DFT results

At the LDA level, Al₃NP₂ (space group P3m1, no. 156) (-1.5% biaxial strain in the (0001) plane) shows a strain energy per atom of 4.925 meV per atom and an average in-plane stress (tensile positive) of -3.221 GPa.
At the HSE06@PBE level, a sheet of NbS2Cl2 shows a theoretical bandgap of 2.64 eV.
According to PBE, Al₂GaN₄Sc (space group Cm, no. 8) has a shortest Ga nearest-neighbour distance of 1.941 angstrom and a distance from gallium to the furthest atom in its first coordination sphere of 2.036 angstrom.
At the PBE level, CrNiSi (space group Pnma, no. 62) shows a ΔH_f of -0.38 eV atom⁻¹.
According to rSCAN, N₂NbTa (space group Imm2, no. 44) (remark: doubtful: it includes the strain energy of another functional's geometry) has a ΔH_f of -1.39 eV atom⁻¹.
At the PBEsol level, N₂SSeSn (space group I4̄m2, no. 119) shows a ΔH_f of 0.61 eV atom⁻¹.
At the PET-OMat-S (machine-learned potential) level, CaSi₂Zr (space group Amm2, no. 38) (-1% biaxial strain in the (001) plane) shows a mean atomic volume of 19.9 Å^3/atom.
At the PBE level, GaAl2BP4 (space group Pm) (+2% biaxial strain in the (001) plane) shows a mean atomic volume of 18.8 Å^3/atom.